Computed values

Ta(NtBu)(NEt2)3 adsorbed on amorphous InGaZnO4 with 6.9 OH per nm² (coverage 0.43 per nm², intact) was studied in RPBE-D3//r2SCAN+rVV10 (remark: not checked against measurements; one small patch, and a learned potential made the glass; the surface is metastable, as it has a lower form; a bond of the surface opens), where its adsorption energy (negative if bound) equals -1.53 eV.